Computed values

monoclinic SrCa5Mn4Ga2O16 in Pm, #6 by r2SCAN+U -> saturation magnetization 0.50 T, Fermi-level spin polarization 100 %
LaMgNiFeO6 in Pc by r2SCAN+U -> saturation magnetization 0.55 T
monoclinic FeCo3Pt in P21/m, #11 by r2SCAN -> saturation magnetization 1.72 T, Fermi-level spin polarization -60 %
cubic Ra2AmIrO6 in Fm-3m, #225 by r2SCAN -> saturation magnetization 0.30 T, Fermi-level spin polarization 100 %
SrEu2AsCl3 in P4/mmm by r2SCAN+rVV10 -> saturation magnetization 0.77 T, Fermi-level spin polarization 100 %
LaGd3Cr4O12 in Pm by r2SCAN+U -> saturation magnetization 0.36 T
tetragonal V4SbSe8 in I-4m2, #119 by r2SCAN -> saturation magnetization 0.31 T, Fermi-level spin polarization 58 %
Mo2FeNi3 in P63/mmc by r2SCAN -> saturation magnetization 0.91 T, Fermi-level spin polarization 24 %